formula  system  method  remark  thermodynamic transition level ε(+1/0) relative to the valence band maximum of amorphous La2O3 [eV]  thermodynamic transition level ε(0/-1) relative to the valence band maximum of amorphous La2O3 [eV]
near-interfacial V_O defect with one Cl atom added, a-La2O3 on a-SiO2  0.5 Å from interface 1 on the amorphous La2O3 side  TASK  one site in one model; a metastable level in HSE06; includes a wider rearrangement of the stack; its depth differs with its charge; the same calculation in HSE06 missed its lab check  2.61  2.67